Calculated properties

formula & space group & method & result \\
\hline
HgSc2Se2Te2 & C2 & GGA-PBEsol & lowest zone-centre optic mode frequency (negative when imaginary) 22.50 1/cm; mean clamped-ion dielectric constant 8.643; orientationally averaged refractive index in the long-wavelength limit 2.940 \\
orthorhombic Ba1 Cu1 Se3 Y1 & Cmcm, no. 63 & PBEsol0 & lowest zone-centre optic mode frequency (negative when imaginary) 50.58 1/cm \\